Simulation summary

DFT-PBEsol run on cubic aluminium phosphide, ε_[001] = +3%, uniaxial finished: strain energy per atom = 4.945 meV per atom, uniaxial stress σ (positive in tension) = 2.685 GPa
DFT-PBE run on HCdOCl (space group #186), ε_[11-20] = -1.2%, uniaxial finished: strain energy per atom = 0.465 meV per atom, uniaxial stress σ (positive in tension) = -0.717 GPa
SevenNet-0 (machine-learned potential) run on MoTe4Br, 2D slab, ΔL/L0 = +2% along the in-plane direction orthogonal to a shortest lattice vector, other dimensions clamped finished: strain energy per atom = 5.654 meV per atom, uniaxial stress (tension positive) = 0.100 N/m
PET-OMat-S (machine-learned potential) run on orthorhombic MnP (space group Pnma), -1.5% uniaxial strain along [010] finished: strain energy per atom = 1.450 meV per atom, uniaxial stress σ (positive in tension) = -2.406 GPa